compound  space group  method  computed band gap [eV]
La4Ru2Cl  R-3m  r²SCAN+rVV10  0.00
ZnGa2Te2Se2  C2  DD-r²SCANH with spin-orbit coupling  1.78